Computed values

Task: estimate the RPBE//rev-vdW-DF2 result for the conversion of surface-bound HCOOH to surface-bound CHOH and one O adatom on Rh(111) with acac preadsorbed at an areal density of 1.3 nm⁻² (1.57 nm² cell, acac: acetylacetonate) (remark: the barrier may be too high, as the path starts above the reactants' lowest state; any barrier to entering the layer is left out).
Answer: energy of the transition state relative to the gas-phase reactant 1.22 eV

Task: estimate the optB88-vdW//rev-vdW-DF2 result for the reaction Ru(CH2CHCH2)2(cod)* → Ru(CH2CHCH2)(CH2CHCH)(cod)* + H* on Ru(0001) precovered with 7.5 NH per nm² (1.59 nm² cell, cod: 1,5-cyclooctadiene) (remark: the same calculation in rev-vdW-DF2 missed its lab check on clean surfaces' barriers; the layer has a lower arrangement that the search missed; any barrier to entering the layer is left out).
Answer: energy of the transition state relative to the gas-phase reactant -0.61 eV

Task: estimate the r2SCAN+rVV10//rev-vdW-DF2 result for CH3CH(CH3)OH* → CH3CH(CH2)OH* + H* on Mo(110) precovered with 8.0 Cl/nm² (supercell area of 1.12 nm²) (remark: the same calculation in rev-vdW-DF2 missed its lab check on clean surfaces' barriers; the barrier may be too high, as the path starts above the reactants' lowest state; the layer rearranges into a higher form than its reference, and a lower one may exist).
Answer: energy of the transition state relative to the gas-phase reactant 1.06 eV and energy of the transition state less that on the clean surface, both relative to the gas 1.56 eV

Q: What does r2SCAN+rVV10//rev-vdW-DF2 give for Si2H6(a) → SiH3SiH2(a) + H(a) on Si-terminated Mo3Si(110) predosed to a coverage of 17.7 F atoms/nm² (supercell area of 1.35 nm²) (remark: the same calculation in rev-vdW-DF2 missed its lab check on clean surfaces' barriers; the surface itself rearranges; the layer rearranges into a higher form than its reference, and a lower one may exist)?
A: The energy of the transition state relative to the gas-phase reactant is 2.46 eV.

Q: What does RPBE//rev-vdW-DF2 give for the reaction Nb(CH3)3Cl2* → Nb(CH2)(CH3)2Cl2* + H* on Si-terminated NbSi2(10-12) precovered with 7.8 Cl per nm² (1.53 nm² cell) (remark: the layer has a lower arrangement that the search missed; the surface itself rearranges; the layer rearranges into a higher form than its reference, and a lower one may exist)?
A: The energy of the transition state relative to the gas-phase reactant is 4.53 eV.

Task: estimate the RPBE//rev-vdW-DF2 result for the reaction Al(Me-amd)(C2H5)2* → Al(Me-amd)(C2H5)* + C2H5* on Al-terminated NiAl(100) (Me-amd: N,N'-dimethylacetamidinate).
Answer: energy of the transition state relative to the gas-phase reactant -0.54 eV

Task: estimate the optB88-vdW//rev-vdW-DF2 result for the reaction I2* → 2 I* on Si-terminated MnP-type RhSi(011) (axes b < a < c) precovered with 17.7 F per nm² (1.58 nm² cell) (remark: the same calculation in rev-vdW-DF2 missed its lab check on clean surfaces' barriers; the surface itself rearranges; the layer rearranges into a lower form than its reference; may include a further rebuilding of the surface; only an estimate, as no saddle converged).
Answer: energy of the transition state relative to the gas-phase reactant 2.95 eV

Q: What does RPBE//rev-vdW-DF2 give for the dissociation of adsorbed CH3F into adsorbed CH3 and adsorbed F on the Si-terminated (021) surface of ZrSi2 (c < a < b setting) (remark: a structure isn't fully relaxed)?
A: The energy of the transition state relative to the gas-phase reactant is 0.95 eV.